crystal; space group; system; theory; result
orthorhombic Fe3Co2Pt6Ni; Amm2; at 3 GPa; GGA-PBEsol; volume 13.0 Å³/atom
monoclinic HfTaSeTe3; Pm; +2% biaxial strain in the (001) plane, other dimensions held; r²SCAN; density of states within about 0.2 eV of the Fermi level 0.456 states/eV per atom
tetragonal Hf3Te2; I4/mmm; +1.5% uniaxial strain along [100]; vdW-DF2; volume 28.1 Å³/atom
tetragonal ScNb4Fe5; P4/mmm; -; MACE-MPA-0 (machine-learned potential); "elastic constant C44 61.32 GPa; Poisson's ratio (Hill average) 0.322; longitudinal speed of sound in a polycrystal 5.536 km/s; transverse speed of sound in a polycrystal 2.838 km/s; elastic Debye temperature 386.9 K"